At the r2SCAN level, spinel ZnIn2O4 in Fd-3m, #227 shows a mass per unit volume of 6.71 g/cm^3, a decomposition energy (negative if stable) of 33 meV per atom and a cohesive energy per atom of 4.28 eV/atom.
At the r2SCAN+rVV10 level, monoclinic AuS in P21/c, #14 shows a mass per unit volume of 9.06 g/cm^3, a decomposition energy (negative if stable) of 7 meV per atom and a cohesive energy per atom of 3.53 eV/atom.